First-principles data

Cd4SSe5Zn2 in P3m1, #156, neutral selenium monovacancy (V_Se) (site 3 of 5), simulation box of 36 atoms by r2SCAN -> mean outward shift of the defect site's first shell of neighbours -0.359 Å, largest shift of a host atom 0.595 Å
Al2AsGaSb2 in Pm, #6, neutral antisite gallium on the aluminum sublattice (Ga_Al) (site 2 of 4), simulation box of 24 atoms by PBE -> mean outward shift of the defect site's first shell of neighbours 0.000 Å, largest shift of a host atom 0.007 Å
SeTe in P2, #3, neutral selenium monovacancy (V_Se) (next to 1 Se and 1 Te), simulation box of 24 atoms by r2SCAN+D3(BJ) -> mean outward shift of the defect site's first shell of neighbours -0.081 Å, largest shift of a host atom 0.273 Å
Ta4CN in P-3m1, neutral C vacancy, 24-atom cell by PBEsol -> mean outward shift of the defect site's first shell of neighbours 0.016 Å, largest shift of a host atom 0.017 Å
SSeTi in P-3m1, #164, neutral titanium monovacancy (V_Ti) (next to 6 Se), simulation box of 24 atoms by PBE+D3(BJ) -> mean outward shift of the defect site's first shell of neighbours -0.049 Å, largest shift of a host atom 0.056 Å
Nb6BiSb in Pm-3, neutral Bi vacancy, 32-atom cell by r2SCAN -> mean outward shift of the defect site's first shell of neighbours -0.056 Å, largest shift of a host atom 0.060 Å
phenacite-type Ge3N4, neutral nitrogen monovacancy (V_N) (site 2 of 2), simulation box of 28 atoms by LDA -> mean outward shift of the defect site's first shell of neighbours -0.109 Å, largest shift of a host atom 0.110 Å
211 MAX phase AlCV2, neutral antisite carbon on the aluminum sublattice (C_Al), simulation box of 32 atoms by r2SCAN -> mean outward shift of the defect site's first shell of neighbours -0.058 Å, largest shift of a host atom 0.121 Å
AlAsInP in Pmm2, #25, neutral indium monovacancy (V_In), simulation box of 32 atoms by PBEsol -> mean outward shift of the defect site's first shell of neighbours -0.314 Å, largest shift of a host atom 0.554 Å
Nb-Mo-Ru compound NbMoRu6 in P4/mmm, #123, neutral niobium monovacancy (V_Nb), (001)-oriented, in-plane biaxial strain of +2%, supercell size 32 atoms by PBE -> mean outward shift of the defect site's first shell of neighbours -0.053 Å, largest shift of a host atom 0.091 Å
SSe2Sn2Te in P3m1, #156, neutral tellurium monovacancy (V_Te), simulation box of 24 atoms by PBE+D3(BJ) -> mean outward shift of the defect site's first shell of neighbours -0.020 Å, largest shift of a host atom 0.136 Å
C3GeSi3Sn in P3m1, #156, neutral silicon monovacancy (V_Si) (site 1 of 3), simulation box of 32 atoms by LDA -> mean outward shift of the defect site's first shell of neighbours 0.224 Å, largest shift of a host atom 0.251 Å